Computed values

[DFT-r2SCAN] rhombohedral Rb₂GdYS₄ [R3̄m, no. 166]: shear modulus = 28 GPa, Young's modulus E = 71 GPa
[DFT-r2SCAN] tetragonal Nb₃Tc₄Al₂ [I4/mmm, no. 139]: shear modulus = 115 GPa, Young's modulus E = 296 GPa
[DFT-r2SCAN] NiZr(BO3)2 [R-3]: shear modulus = 83 GPa, Young's modulus E = 214 GPa
[DFT-r2SCAN] cubic Mg₄P₆ON₁₂ [I4̄3m, no. 217]: shear modulus = 87 GPa, Young's modulus E = 221 GPa
[DFT-r2SCAN] AgZn2AlSe4 [I-42m]: shear modulus = 24 GPa, Young's modulus E = 64 GPa
[DFT-r2SCAN] monoclinic NbIr₂B₂ [Cc, no. 9]: shear modulus = 112 GPa, Young's modulus E = 299 GPa
[DFT-r2SCAN] rhombohedral BiMg₂SbO₆ [R3, no. 146]: shear modulus = 69 GPa, Young's modulus E = 176 GPa
[r2SCAN+rVV10] monoclinic ordered KMg₂BiTe₀.₅Se₀.₅ [P2₁, no. 4]: shear modulus = 17 GPa, Young's modulus E = 42 GPa
[r2SCAN+rVV10] NbOI2 [C2]: shear modulus = 20 GPa, Young's modulus E = 50 GPa
[r2SCAN+rVV10] orthorhombic ordered In₁.₅Al₀.₅Ge₀.₅Si₀.₅As₂ [Pmn2₁, no. 31]: shear modulus = 36 GPa, Young's modulus E = 92 GPa
[DFT-r2SCAN] NiGe [P6/mmm]: shear modulus = 64 GPa, Young's modulus E = 169 GPa
[DFT-r2SCAN] LaTiS3 [Pnma]: shear modulus = 47 GPa, Young's modulus E = 118 GPa
[r2SCAN+rVV10] CuCrS2 [R-3m]: shear modulus = 23 GPa, Young's modulus E = 64 GPa
[DFT-r2SCAN] orthorhombic Na₃HTe [Pnma, no. 62]: shear modulus = 12 GPa, Young's modulus E = 29 GPa
[DFT-r2SCAN] monoclinic Cs₂Hg₂ZnSiSe₆ [C2/c, no. 15]: shear modulus = 11 GPa, Young's modulus E = 29 GPa
[r2SCAN+U] monoclinic CuAuO₂ [P2₁/c, no. 14]: shear modulus = 22 GPa, Young's modulus E = 61 GPa